Computed values

When Ag3Co4Cu (P-6m2, No. 187) is calculated with optB86b-vdW (remark: doubtful: it includes the strain energy of another functional's geometry), the energy relative to the composition-weighted average of CoAg and CoCu in their P-6m2 forms is 21.62 meV/atom.